First-principles data

When an isolated neutral Al–Cd atom pair (lowest-energy state found, classical scattering from the repulsive branch, Al incident on Cd at rest, as a function of laboratory energy) is calculated with scalar-relativistic r2SCAN (remark: not checked against measurements), the nuclear stopping cross section (at 124 eV) is 144 eV Å², the nuclear stopping cross section (at 372 eV) is 265 eV Å², the nuclear stopping cross section (at 1240 eV) is 440 eV Å² and the nuclear stopping cross section (at 3720 eV) is 631 eV Å².